Simulation summary

1. clean (001) surface of silicon with 2×1 periodicity, reaction AsH3(g) → AsH2* + H* (dissociative adsorption) at the two atoms of one dimer (bare Si and bare Si), 2.36 nm² cell: transition-state theory on RPBE//r2SCAN+rVV10 (remark: r2SCAN+rVV10 missed its lab check on barriers) log10 k (s⁻¹) for barrier crossing from the adsorbed state, 800 °C 10.5, log10 k (s⁻¹) for barrier crossing from the adsorbed state, 1000 °C 10.9
2. amorphous SiO₂ surface with an OH density of 4.1 nm⁻², tetrakis(dimethylamido)titanium adsorbed on a full inhibitor layer of acetic acid (bound by AcOH + OH* → C2H3O2* + H2O; 3.4 per nm²), 1.45 nm² cell: transition-state theory on optB88-vdW//r2SCAN+rVV10 (remark: not checked against measurements; one patch of a glass that a learned potential made; the slab has a lower form; with estimated vibrations) k_B T² d ln k_des/dT for molecular desorption at 250 °C 0.87 eV, 150 °C rate constant for desorption as the intact molecule, as log10(k/s⁻¹) 8.5, 250 °C rate constant for desorption as the intact molecule, as log10(k/s⁻¹) 10.5, 350 °C rate constant for desorption as the intact molecule, as log10(k/s⁻¹) 11.8